Computed values

[hybrid DFT (HSE06)] tetragonal Mg₄NaO₁₂V₃ (I4̄2d, No. 122): computed direct band gap = 5.03 eV
[DD-r2SCANH with spin-orbit coupling] W3Mo3S20 (Pm): E_g^dir − E_g (DD-r2SCANH) = 0.12 eV
[r2SCAN+U] Nb3V3O8 (P21): shear modulus G = 114 GPa, Young modulus = 280 GPa
[DFT (r2SCAN)] PmPd7As2 (Fm-3m): density ρ = 10.36 g/cm^3, energy relative to competing phases = 59 meV atom⁻¹, DOS(E_F) = 0.38 per eV per atom
[DFT (r2SCAN)] SrLaO2(O2) (Cm): ΔH_f = -2.5 eV per atom
[TASK] cubic As₄In₆Se₄Zn (F4̄3m, No. 216): excess of the minimum direct energy gap over E_g (DFT, TASK functional) = 0.00 eV
[r2SCAN, of the electrons alone, at long wavelengths] tetragonal tantalum(V) oxybromide (P4₂/m, No. 84): refractive index anisotropy (Δn) = 0.169, refractive index (RI) = 1.877
[DFT (r2SCAN)] tetragonal indium(II) oxide (I4/mmm, No. 139): density ρ = 5.97 g/cm^3, energy relative to competing phases = -5 meV atom⁻¹, E_coh = 4.17 eV per atom